Simulation summary

1. β-Si3N4(0001) with surface densities of 6.0 nm⁻² for NH2 and 6.0 nm⁻² for NH, loss peak (mostly the rock of CH3 bonded to N) in the infrared difference spectrum (after less before, reacting groups only, field normal to the surface, 20 cm-1 line width) of the step N-Hf(NH2)(NMe2)2* + NH3 → N-Hf(NH2)2(NMe2)* + HNMe2 (earlier: Hf(NMe2)4 binds at N-H and loses NMe2 as HNMe2, then NH3 replaces the grafted group's NMe2 with NH2, releasing HNMe2), supercell cross-section 1.5 nm²: r2SCAN+rVV10 (remark: not checked against measurements; the product may have lower forms) IR intensity loss per cell (equivalent single line of the same peak height) 13 km/mol
2. Si2Cl6(ads) → SiCl2SiCl3(ads) + Cl(ads) on Si-terminated CoSi2(111), PF3-precovered at 1.8 nm⁻², cell cross-section 1.12 nm^2: RPBE//rev-vdW-DF2 (remark: the reactant is unbound in this method, so this means little) forward barrier Ea,fwd, referenced to the adsorbed reactant 1.45 eV
3. reaction MoCp(CO)2(NO)* → MoCp(CO)2* + NO* on Mo(321) precovered with 10.8 NH per nm², cell cross-section 1.67 nm^2: harmonic transition-state theory on optB88-vdW//rev-vdW-DF2 (remark: the same calculation in rev-vdW-DF2 missed its lab check on clean surfaces' barriers; the surface itself rearranges; an adsorbed state may be short-lived; it may split as it lands; the barrier may be far too high, as the path may not begin at the reactant's lowest pose; only an estimate, as no saddle converged; may be too fast, as any rise to the separated fragments isn't counted) log10(k1/s⁻¹), forward step, T = 200 °C -2.8, log10(k1/s⁻¹), forward step, T = 300 °C -0.6, log10(k1/s⁻¹), forward step, T = 400 °C 1.0
4. transition state of the gas-phase ligand exchange Ru(acac)3 + BH3 → RuH(acac)2 + BH2OC(CH3)(CHC(CH3)(O)), doublet path, step 1 of 2; acac: acetylacetonate: ωB97X-D3(BJ) imaginary-mode wavenumber (magnitude) 185 cm^-1, length of the additional Ru-B bond between the two reactants 2.77 Å, Mayer bond order of the additional Ru–B bond between the two reactants 0.14, Hirshfeld partial charge summed over the first reactant's atoms 0.33 e, net spin population on the first reactant fragment 0.93
5. N_O + H near the interface of amorphous SiO2 on amorphous InGaZnO4, 6.5 Å deep in a-InGaZnO4, measured from interface 1: DFT (r2SCAN) (remark: one site in one model; not checked against measurements) H binding energy relative to interstitial H 6.0 Å into a-InGaZnO4, positive if bound, EF at the CBM of a-InGaZnO4 0.65 eV
6. ZnSe, In(Zn)-Li(Zn) associate, charge 0, Cs symmetry, local vibrational mode: the 2nd highest of 3: DFT (r2SCAN) harmonic isotope shift for ⁷Li → ⁶Li substitution at the defect Li site 30.0 cm^-1
7. intermediate of the gas-phase reaction Hf(CH3O)3Cp + cyclo[NHSiH2NHSiH2] → Hf(NHSiH2NHSiH2OCH3)(CH3O)2Cp, singlet, with both the old and the new bonds, off the path; second reactant: a molecular model of a silazane ring of two Si; surface modeled: silicon nitride: ωB97M-V//ωB97X-D3(BJ) (remark: not checked against measurements; a structure keeps a stray imaginary mode) ΔH_298 with respect to the isolated reactants -90.1 kJ mol⁻¹
8. dissociation of adsorbed Al(CH3)3I into adsorbed Al(CH3)2I and CH3 on the (101) surface of θ-CuAl2, Al/Cu-terminated: optB88-vdW//rev-vdW-DF2 (remark: this method puts whole depositions too far uphill; an adsorbate has partly split) ΔE_rxn (species adsorbed separately) -0.49 eV